First-principles data

Compound & Case & Functional & Remark & Result \\
\hline
Ge–Ge bond oxidation in Ge(GeH3)3-GeH3 (a germanium cluster model) by H2SO5 in aqueous solution & 3 extra waters included explicitly, relative to the preassociated etchant at 1 M, single-step oxidation path & PBE0-D3(BJ)/SMD//B3LYP-D4 & this method missed its lab check; the change with temperature is unreliable; ωB97M-V's barriers for Ge and SiGe are far above those from measured etch rates & log10(k_Eyring/s⁻¹) per bond at 80 °C with 1 mol/L pre-associated etchant -7.0; log10(k_Eyring/s⁻¹) per bond at 130 °C with 1 mol/L pre-associated etchant -5.6 \\
aqueous cleavage of the Ge-O bond of Ge(GeH3)(OH)2-OGeH3 (a cluster model of germanium's native oxide) by water & associative route in pure H₂O, 3 explicit waters in addition to the reactants & LC-ωPBE-D3(BJ)/SMD//B3LYP-D4 & this method missed its lab check; the change with temperature is unreliable & log10 of the reaction rate per bond in 1/s from the Eyring equation for pure water at 80 °C -2.3; log10 of the reaction rate per bond in 1/s from the Eyring equation for pure water at 160 °C -1.4 \\
the aqueous cleavage of the Hf-N bond of Hf(OH)3-NHHf(OH)3 (a cluster model of the oxidised surface of a nitride of Hf) by HF & 3 further explicit waters, etchant at 1 mol/L, a path on which the metal first binds the new group & PBE0-D3(BJ)/SMD//B3LYP-D4 & this method missed its lab check; the change with temperature is unreliable; the metal has fewer neighbors than in many solids, so may react far more easily than its film; the metal may hold too few waters; ωB97M-V's barriers on metals are below measured ones; forms with a further bridge, which can be much lower, were left out & log10 of the per-bond transition state theory rate in s⁻¹ at 80 °C in 1 M etchant 4.2 \\
solution-phase oxidation by HO2⁻ of the Si–Ge linkage in SiF3–Ge(SiH3)3 (a cluster mimicking SiGe, with water as solvent) & stepwise oxidation mechanism, 3 additional explicit waters, etchant concentration 1 mol/L & LC-ωPBE-D3(BJ)/SMD//B3LYP-D4 & this method missed its lab check; the change with temperature is unreliable; ωB97M-V's barriers for Ge and SiGe are far above those from measured etch rates & log10 of the per-bond transition state theory rate in s⁻¹ at 80 °C in 1 M etchant 4.1 \\
oxidation of the Si-C bond in Si(OH)2F-CH3 (a low-k organosilicate cluster model) by HO2⁻ in aqueous solution & stepwise oxidation mechanism, 3 additional explicit waters, etchant concentration 1 mol/L & DLPNO-CCSD(T)/CBS//B3LYP-D4 plus ωB97M-V/SMD solvation & this method missed its lab check; the change with temperature is unreliable & log10 of the per-bond transition state theory rate in s⁻¹ at 80 °C in 1 M etchant -2.7 \\
aqueous-phase oxidation of Si(GeH3)(OH)2-GeH3 (a model cluster for SiGe) with H2O2 at the Si-Ge bond & stepwise oxidation mechanism, 4 additional explicit waters, etchant concentration 1 mol/L & r2SCAN-D4/SMD//B3LYP-D4 & this method missed its lab check; the change with temperature is unreliable; ωB97M-V's barriers for Ge and SiGe are far above those from measured etch rates & log10 of the per-bond transition state theory rate in s⁻¹ at 80 °C in 1 M etchant 3.4 \\
cleavage of the Ga–N bond by HCl in water for the GaCl2(H2O)-NHGa(OH)2(H2O) cluster model of GaN & 1 M pre-complexed etchant, +3 explicit H2O, new metal-ligand bond forms first & r2SCAN-D4/SMD//B3LYP-D4 & this method missed its lab check; the change with temperature is unreliable; the metal has fewer neighbors than in many solids, so may react far more easily than its film; the metal may hold too few waters; ωB97M-V's barriers on metals are below measured ones; forms with a further bridge, which can be much lower, were left out & log10(k_Eyring/s⁻¹) per bond at 80 °C with 1 mol/L pre-associated etchant 3.0 \\
aqueous cleavage of the Si-O bond of Si(CH=CH2)(CH3)2-OSiH3 (a cluster model of a silylated oxide or low-k film) by water & in neat water with 3 additional explicit waters, direct route without adduct formation & PBE0-D3(BJ)/SMD//B3LYP-D4 & this method missed its lab check; the change with temperature is unreliable & log10 of the reaction rate per bond in 1/s from the Eyring equation for pure water at 80 °C -8.6; log10 of the reaction rate per bond in 1/s from the Eyring equation for pure water at 160 °C -6.4 \\